DFT results

BeCu2Zn (space group P4/mmm) was studied in r2SCAN meta-GGA, where its magnetic moment equals 0.0 μB per atom. CaN2Zr2 (space group P-3m1) was studied in r2SCAN meta-GGA, where its D_calc equals 5.25 g/cc, its cohesive energy equals 5.93 eV atom⁻¹ and its density of states at the Fermi energy equals 0.422 per eV per atom. Within DFT (PBEsol), LuO3Pm (space group Cm) (remark: 4f levels left out) is found to have a theoretical minimum direct band gap of 3.56 eV. TeO2 (space group Ama2) was studied in r²SCAN+rVV10, where its magnetic moment equals 0.0 μB per atom.